Simulation summary

[r2SCAN+rVV10] amorphous Al2O3 with 7.2 F per nm², ligand transfer F* + AlCl2(CH3) → Cl* + AlFCl(CH3), which hands Cl to a top Al atom (originally bonded to 2 O and 2 F), 1.11 nm² cell (remark: this method missed its lab check on barriers; a higher saddle may lie on the way; one patch of a glass that a learned potential made; the surface is metastable, as it has a lower form): intrinsic activation energy (relative to the adsorbed reactant) = 0.64 eV, TS energy relative to separated reactants = -1.31 eV, reverse barrier from the adsorbed products = 0.18 eV, effective activation energy Ea,eff (largest uphill climb from any state to a later one, desorption included) = 1.95 eV
[rev-vdW-DF2//r2SCAN+rVV10] low quartz SiO2(10-10) with 7.6 vicinal silanols per square nanometre, etch step (*O)SiF3 + HF(g) → *OH + SiF4(g) (HF breaking the last Si-O back bond; once the site has reacted with 2 HF), simulation cell of 1.31 nm² (remark: r2SCAN+rVV10 missed its lab check on barriers): energy barrier from the adsorbed reactants to the transition state = 1.23 eV, barrier height relative to the separated reactants = 0.66 eV, reverse barrier from the adsorbed products = 1.18 eV
[rev-vdW-DF2//r2SCAN+rVV10] bare diamond(100), with symmetric dimers (2×1), etch step CF4(g) → CF3 (on 1 C) + F (on 1 C) (CF4 breaking its C-F bond), 1.01 nm² cell (remark: not checked against measurements; its electronic state is in doubt; r2SCAN+rVV10's magnetism here may be an artefact): energy barrier from the adsorbed reactants to the transition state = 1.93 eV, barrier height relative to the separated reactants = 1.74 eV, reverse barrier height = 3.45 eV, overall energy barrier (largest rise from any state to a later one) = 1.93 eV
[r2SCAN+rVV10] clean (11-20)-oriented InN surface, reaction Ga(CH3)3(g) → Ga(CH3)2* + CH3* (dissociative adsorption; Ga(CH3)2 goes to the N atom and CH3 to the In atom) at two bonded surface atoms (bare In and bare N), A = 1.40 nm² per surface cell (remark: this method missed its lab check on barriers; a barrierless path may exist): activation barrier from the adsorbed state = 0.17 eV, transition state energy with respect to the isolated reactants = -1.82 eV, activation energy of the reverse reaction = 0.37 eV
[r2SCAN on r2SCAN+rVV10 geometries] glassy GeSe, reaction Ge-Se + CH3OH → Ge-OCH3 + H-Se of one molecule with one Ge-Se bond, at one 2.58 Å bond picked as typical, with the attacked Ge bonded to 2 Se and 1 Ge, and the leaving Se to 3 Ge at angles of 92° and 93° to the bond (remark: barely checked against measurements; a learned potential made the glass; other bonds change too; probably about 0.2 eV too low, to judge by coupled cluster on molecules): activation energy relative to the molecule's lowest-energy state next to the bond = 1.95 eV
[RPBE//r2SCAN+rVV10] otherwise clean AlN(10-10), reaction GeH4(g) + NH2* → NH(GeH3)* + H2(g) (exchange with a surface group; the molecule's Ge atom gives one of its own H atoms to the leaving group, and takes the surface's) at a surface Al atom, a neighbouring N bears H, 1.23 nm² cell (remark: not checked against measurements; a lower path may exist; the reference surface relaxed to a lower form; the surface rearranged as it relaxed): Ea (relative to an intermediate) = 3.08 eV, transition state energy with respect to the isolated reactants = 2.61 eV, reverse barrier from the adsorbed products = 2.13 eV
[RPBE//r2SCAN+rVV10] (100) silicon with a 2×1 dimer reconstruction and every dimer atom singly H-terminated, etch step (*Si)2(*SiH)SiF + HF(g) + H2O(g) → (*Si)(*SiH)SiF2 + *SiH + H2O(g) (HF breaking the Si-Si back bond, with H2O as the proton's relay; doped with P; P in place of a subsurface Si, two bonds from the site), simulation cell of 1.18 nm² (remark: r2SCAN+rVV10 missed its lab check on barriers; a state is metallic, and so sensitive to the k-mesh; for very heavy doping, and the dopant's effect is uncertain by about 0.1 eV): energy barrier from the adsorbed reactants to the transition state = 1.37 eV, barrier height relative to the separated reactants = 1.10 eV
[RPBE//r2SCAN+rVV10] fluorinated bixbyite In2O3(111), with 10.1 F per nm², etch step *InF3 + *O + HF(g) + HF(g) → *InF3-F + *O-H + HF(g) (HF splitting its H-F bond over InF3 and O, with a second HF as the proton's relay), at a site with one In that starts bonded to O at 2.09, O at 2.17, O at 2.29, F at 2.11, F at 2.16 and F at 2.24 Å, 1.78 nm² cell (remark: not checked against measurements; a higher saddle may lie on the way; a lower path may exist; a surface atom is also pulled from its site; the saddle covers only a later part of the step; the surface has many forms, and lower ones may exist): energy barrier from the adsorbed reactants to the transition state = 0.73 eV, barrier height relative to the separated reactants = 0.26 eV, largest forward energy span between any two states of the reaction profile, including desorption = 0.73 eV
[rev-vdW-DF2 on r2SCAN+rVV10 geometries] glassy HfSiO4, reaction Si-O + NH3 → Si-NH2 + H-O of one molecule with one Si-O bond, on average for 3 bonds taken as representative (remark: barely checked against measurements; a learned potential made the glass; probably about 0.2 eV too low, to judge by coupled cluster on molecules; the search is unsure in glasses with a metal; at some sites the attacked bond doesn't fully break; the search may have missed a lower form; includes the molecule's move from another atom, where it may react more easily; at some sites a higher saddle may lie on the way): activation energy relative to the molecule's lowest-energy state next to the bond = 2.32 eV
[RPBE//r2SCAN+rVV10] LaF3(0001), ligand transfer F* + CF3COOH → CF3COO* + HF, which hands CF3COO to a top La atom (originally bonded to 9 F), 1.33 nm² cell (remark: r2SCAN+rVV10 missed its lab check on barriers; a lower path may exist; the barrier may be largely the molecule's release from another site; the saddle covers only part of the step; the saddle may be that of another motion): intrinsic activation energy (relative to the adsorbed reactant) = 0.57 eV, TS energy relative to separated reactants = 0.54 eV, reverse barrier from the adsorbed products = 0.37 eV, effective activation energy Ea,eff (largest uphill climb from any state to a later one, desorption included) = 0.57 eV
[HSE06-D3(BJ)//r2SCAN+rVV10] hydroxylated (010) surface of β-Ga2O3 with terminal and bridging OH densities of 5.8 and 5.8 nm⁻², respectively, reaction O-H* + O-Ga(OH)2* → (O)2Ga(OH)* + H2O (condensation; following O-H* + GaMe3 → O-GaMe2* + CH4 and then O-GaMe2* + H2O → O-GaMe(OH)* + CH4 and then O-GaMe(OH)* + H2O → O-Ga(OH)2* + CH4; the grafted Ga is bonded to one O and one OH of the surface), A = 1.37 nm² per surface cell (remark: not checked against measurements; a higher saddle may lie on the way; may be largely strain): reaction barrier = 0.50 eV, reverse barrier from the adsorbed products = 0.05 eV
[ωB97M-V//r2SCAN+rVV10] YF3 (010) surface, ligand transfer F* + AlCl(CH3)2 → Cl* + AlF(CH3)2, which hands Cl to a top Y atom (originally bonded to 8 F), surface area of 1.66 nm² per cell (remark: r2SCAN+rVV10 missed its lab check on barriers; a higher saddle may lie on the way; a lower path may exist): intrinsic activation energy (relative to the adsorbed reactant) = 0.28 eV, TS energy relative to separated reactants = -1.28 eV, reverse barrier from the adsorbed products = 0.78 eV, effective activation energy Ea,eff (largest uphill climb from any state to a later one, desorption included) = 1.93 eV
[ωB97M-V//r2SCAN+rVV10] bare (010) face of alpha-phase MoO3, ligand transfer O* + CH3COCl → O-CO(CH3)* + Cl*, which hands Cl to a top Mo atom (originally bonded to 6 O), surface area of 1.29 nm² per cell (remark: not checked against measurements; the slab may be too thin): intrinsic activation energy (relative to the adsorbed reactant) = 1.61 eV, TS energy relative to separated reactants = 1.20 eV, activation energy of the reverse reaction = 0.68 eV, overall barrier (largest rise from any state to a later one) = 1.61 eV
[HSE06-D3(BJ)//r2SCAN+rVV10] otherwise bare Ge(001)-(2×1), reaction Ga(CH3)2* → GaCH3* + CH3* (decomposition of an adsorbed fragment; the group's CH3 moves to a surface Ge atom that is three or more bonds from its site, and its Ga atom bonds to a surface Ge atom that is two bonds from its site) at the two atoms of one dimer (Ge-Ga(CH3)2 and Ge-CH3), A = 2.56 nm² per surface cell (remark: r2SCAN+rVV10 missed its lab check on barriers; may be too high, as neighbouring dimers tilt alike at a saddle): reaction barrier = 0.57 eV, activation energy of the reverse reaction = 0.75 eV
[RPBE//r2SCAN+rVV10] bare (10-10)-oriented wurtzite ZnO surface, etch step (*Cl)2(*O)2(*OH)Zn → the surface without it + ZnCl2(g) (ZnCl2 leaving; once the site has reacted with 2 HCl), simulation cell of 1.34 nm² (remark: not checked against measurements; a higher saddle may lie on the way; the products lie above the transition state; the saddle covers only part of the step; the saddle may be that of another motion): activation barrier = 0.60 eV, largest forward energy span between any two states of the reaction profile, including desorption = 1.65 eV
[RPBE//r2SCAN+rVV10] a-InGaZnO4 surface, OH coverage 6.9 nm⁻², reaction O-SnBr3* + H2O → O-SnBr2(OH)* + HBr (co-reactant's ligand exchange; following O-H* + SnBr4 → O-SnBr3* + HBr; the grafted Sn is bonded to three O of the surface), A = 1.16 nm² per surface cell (remark: r2SCAN+rVV10 missed its lab check on barriers; a lower path may exist; one patch of a glass that a learned potential made; other bonds change too; the barrier may be largely the molecule's release from another site; the saddle may be that of another motion): E_act, greatest rise from an energy minimum to a first-order saddle point = 1.54 eV, transition state energy with respect to the isolated reactants = 0.92 eV, reverse barrier relative to an intermediate state = 0.63 eV, maximum uphill energy along the full pathway through desorption, from any state to any later one = 1.54 eV
[RPBE//r2SCAN+rVV10] GaN (10-10) surface, otherwise clean, reaction N2H4(g) + CH3* → N2H3* + CH4(g) (exchange with a surface group; the molecule's H atom bonds to the surface group's C atom, and the rest of the molecule stays on the surface) at a surface Ga atom, H bonded to a neighbouring N, A = 1.32 nm² per cell (remark: not checked against measurements): activation barrier from the adsorbed state = 1.83 eV, transition state energy with respect to the isolated reactants = 0.63 eV, reverse barrier from the adsorbed products = 0.98 eV
[rev-vdW-DF2//r2SCAN+rVV10] (111)B-oriented InAs with a clean 2×2 surface, reaction AsH3(g) → AsH2* + H* (dissociative adsorption) at two atoms of one trimer (bare As and bare As), A = 1.92 nm² per surface cell (remark: r2SCAN+rVV10 missed its lab check on barriers): activation barrier from the adsorbed state = 1.74 eV, transition state energy with respect to the isolated reactants = 1.50 eV, overall energy barrier (largest rise from any state to a later one) = 1.74 eV
[ωB97M-V//r2SCAN+rVV10] pristine anatase TiO2(001), etch step *TiCl3 + HCl(g) → *TiCl3-Cl + H (on 1 Cl) (HCl splitting its H-Cl bond; once the site has reacted with 3 HCl), surface area of 1.28 nm² per cell (remark: not checked against measurements; a barrierless path may exist; a higher saddle may lie on the way; the saddle covers only a later part of the step; the surface is metastable, as it has a lower form): intrinsic activation energy (relative to the adsorbed reactant) = 0.18 eV, TS energy relative to separated reactants = -0.29 eV, overall barrier (largest rise from any state to a later one) = 0.18 eV
[r2SCAN+rVV10] (0001) face of beta-Si3N4 carrying 6.0 NH2 and 6.0 NH groups per square nanometer, etch step (*N)2(*NH)SiF + HF(g) + MeOH(g) → (*N)2SiF2···*NH2 + CH3OH(g) (HF adding across the Si-N back bond (to *NH), with MeOH as the proton's relay), simulation cell of 1.50 nm² (remark: this method missed its lab check on barriers; a higher saddle may lie on the way): energy barrier from the adsorbed reactants to the transition state = 1.35 eV, barrier height relative to the separated reactants = -0.20 eV, reverse barrier from the adsorbed products = 0.41 eV, largest forward energy span between any two states of the reaction profile, including desorption = 1.63 eV
[r2SCAN+rVV10] clean (110)-oriented GaP surface, reaction Te (adatom) + P (top layer) → Te (top layer) + P (adatom) (an adatom's exchange into the top layer), A = 1.25 nm² per surface cell (remark: not checked against measurements): reaction barrier = 1.08 eV, activation energy of the reverse reaction = 0.50 eV
[r2SCAN+rVV10] adsorbate-free In0.5Ga0.5As(110), etch step *AsH + HF(g) → F (on 1 Ga) + *AsH-H (HF splitting its H-F bond; once the site has reacted with 1 HF), simulation cell of 1.46 nm² (remark: not checked against measurements; a lower path may exist; the alloy is an ordered stand-in): energy barrier from the adsorbed reactants to the transition state = 1.46 eV, barrier height relative to the separated reactants = 0.35 eV, reverse barrier height = 0.41 eV
[r2SCAN+rVV10] adsorbate-free, SrO-terminated (001) slab of tetragonal SrTiO3, etch step CCl4(g) → CCl3 (on 1 Sr) + Cl (on 2 Sr), where the CCl3 is held only through its Cl, with no bond from its C to the surface (CCl4 breaking its C-Cl bond), surface area of 1.21 nm² per cell (remark: not checked against measurements; a structure isn't fully relaxed; the path was followed in a higher electronic state): intrinsic activation energy (relative to the adsorbed reactant) = 1.12 eV, TS energy relative to separated reactants = 0.38 eV, activation energy of the reverse reaction = 0.10 eV, overall barrier (largest rise from any state to a later one) = 1.12 eV
[RPBE//r2SCAN+rVV10] clean GaAs(001)-c(4×4)β surface, reaction NH3(g) → NH2* + H* (dissociative adsorption) at the two atoms of one dimer (bare As and bare As), at the center dimer of a dimer block, 1.28 nm² supercell (remark: r2SCAN+rVV10 missed its lab check on barriers): activation barrier from the adsorbed state = 2.41 eV, transition state energy with respect to the isolated reactants = 2.43 eV